DFT results

hexagonal lanthanum(III) oxide, complex of an Al atom occupying a La lattice site and a Sr atom occupying a La lattice site, charge 0, spin 1/2, about C1 symmetry, nucleus: La with 7 O at 2.36 to 2.78 Å, 2.71 Å from the atom with the most spin | HSE06 (remark: a lower, rearranged state exists; the isotropic part lacks core polarization) | isotropic ¹³⁹La hyperfine coupling a: -13.0 MHz | axial ¹³⁹La hyperfine coupling b (A∥ = a + 2b): -1.53 MHz
ordered Hf0.5Zr0.5O2 (Pc, No. 7), complex of a La atom occupying a Zr lattice site and a Si atom occupying a Hf lattice site, polar orthorhombic phase, Hf and Zr in alternate (001) planes, charge 0, spin 1/2, about C1 symmetry, nucleus: La with 8 O at 2.31 to 2.72 Å, part of the defect, 4.41 Å from the atom with the most spin | r²SCAN on HSE06 geometries (remark: a lower, rearranged state exists; the isotropic part lacks core polarization) | isotropic ¹³⁹La hyperfine coupling a: -0.44 MHz | axial ¹³⁹La hyperfine coupling b (A∥ = a + 2b): 0.38 MHz